transition-state theory on r2SCAN+rVV10 gives the reaction [C4H12NSi]* + Ru(EtCp)2 → EtCp* + [C4H12NSi]Ru(EtCp)* (Ru(EtCp)2 = bis(ethylcyclopentadienyl)ruthenium) at a full inhibitor layer of bis(dimethylamino)dimethylsilane (bound by SiMe2(NMe2)2 + H* → SiC4H12N* + C2H7N; 1.9 per nm²), less one molecule per cell, on non-crystalline RuO2 skin on Ru(0001) carrying 3.8 OH groups per nm² (native oxide of ruthenium, modelled) (surface cell area 1.57 nm², p = 10 Pa) (remark: not checked against measurements; a structure isn't fully relaxed; from a constrained structure, not a true saddle; its electronic state is in doubt; one patch of a glass that a learned potential made; with estimated vibrations) a base-10 logarithm of the Arrhenius A factor for reaction from the adsorbed precursor state in s⁻¹ at 250 °C of 13.5 and a log10 of the first-order rate constant for reaction of the adsorbed species, in s⁻¹, at 250 °C of -34.8. transition-state theory on ωB97M-V//r2SCAN+rVV10 predicts that the reaction O-H* + Hf(NMe2)4 → O-Hf(NMe2)3* + HNMe2 (Hf(NMe2)4 = tetrakis(dimethylamido)hafnium) at a full inhibitor layer of bis(dimethylamino)dimethylsilane (bound by SiMe2(NMe2)2 + H* → SiC4H12N* + C2H7N; 1.8 per nm²) on amorphous Al2O3 with 7.2×10¹⁴ OH/cm² (surface cell area 1.11 nm², p = 10 Pa) (remark: not checked against measurements; from a constrained structure, not a true saddle; one patch of a glass that a learned potential made; the slab has a lower form; the top may be a constrained point on the way into the layer; with estimated vibrations) has an Arrhenius activation energy of the surface reaction starting from the adsorbed state at 250 °C of 0.25 eV, a log10 of the first-order rate constant for reaction of the adsorbed species, in s⁻¹, at 250 °C of 5.8, a log10 of the back-reaction rate constant in s⁻¹ at 250 °C of 2.9 and a decadic logarithm of the reaction probability per incident molecule at 250 °C of -7.5. transition-state theory on optB88-vdW//r2SCAN+rVV10 gives bis(ethylcyclopentadienyl)ruthenium adsorbed on a full inhibitor layer of acetic acid (bound by AcOH + OH* → C2H3O2* + H2O; 4.1 per nm²) on amorphous MoO3 slab with a surface OH density of 4.1 per nm², modeling the native oxide on molybdenum (surface cell area 1.46 nm², p = 10 Pa) (remark: not checked against measurements; a structure isn't fully relaxed; its electronic state is in doubt; one patch of a glass that a learned potential made; the reference layer relaxed to a lower form; with estimated vibrations) a log10(equilibrium coverage) of the molecularly adsorbed species at 250 °C, as a fraction of sites and with reactions neglected of -6.0. transition-state theory on rev-vdW-DF2//r2SCAN+rVV10 predicts that the reaction RuCpEt(CO)2 → Ru(C5H5)Et(CO)* + CO* (RuCpEt(CO)2 = dicarbonyl(cyclopentadienyl)(ethyl)ruthenium) at a full inhibitor layer of butanethiol (bound by BuSH → C4H9S* + ½ H2; 5.6 per nm²), less one molecule per cell, on bare TiN(100) surface (surface cell area 1.78 nm², p = 10 Pa) (remark: not checked against measurements; a higher saddle may lie on the way; a spectator ligand has slipped on or left its metal; an unconfirmed saddle; its electronic state is in doubt; the inhibitors move aside, over an unknown barrier; the reference layer relaxed to a lower form; with estimated vibrations) has a log10 of the first-order rate constant for reaction of the adsorbed species, in s⁻¹, at 250 °C of -17.8. RPBE//r2SCAN+rVV10 predicts that an inhibitor layer of pinacolborane (bound by HBpin → BC6H12O2* + ½ H2) on clean W(110) surface (cell footprint 1.48 nm²) (remark: r2SCAN+rVV10 missed its lab check on layers' densities and losses) has a coverage-dependent reaction energy per added molecule (0 to 0.7 molecules per nm²) of 0.11 eV. optB88-vdW//r2SCAN+rVV10 predicts that the reaction MoO2Cl2 → MoO2Cl* + Cl* on a-HfO2 (F coverage: 6.7 nm⁻²) (cell footprint 1.19 nm²) (remark: r2SCAN+rVV10 missed its lab check on barriers; includes a rearrangement of the surface; one patch of a glass that a learned potential made; the slab has a lower form) has an energy barrier with respect to the adsorbed state of 1.27 eV. transition-state theory on optB88-vdW//r2SCAN+rVV10 gives the reaction C4H7O* → C3H7* + CO* at a full inhibitor layer of butanal (bound by butanal → C4H7O* + H*; 3.8 per nm²) on clean C54-TiSi2(001) (cell footprint 1.57 nm²) (remark: r2SCAN+rVV10 missed its lab check on layers' densities and losses; the products may lie far above their lowest places; the slab has a lower form; with estimated vibrations) a log10 of the back-reaction rate constant in s⁻¹ at 250 °C of 10.4. r2SCAN+rVV10 gives the reaction Ge-H* + MoOCl4 → Ge-Cl* + MoHOCl3 on Si-OH/Ge-H-terminated Si0.5Ge0.5(100), every dimer having OH on its Si and H on its Ge, on alternate sides of the row (cell footprint 1.22 nm²) (remark: this method missed its lab check on barriers; one random arrangement of the alloy) a transition-state energy referenced to the reactants at infinite separation of -0.66 eV.